First-principles data

r²SCAN gives Cu6AsN (space group Fm-3m) (remark: doubtful: the cell and its end members may not have kept one structure) an energy relative to the composition-weighted average of Cu3N and Cu3As in their Pm-3m forms of 12.37 meV per atom.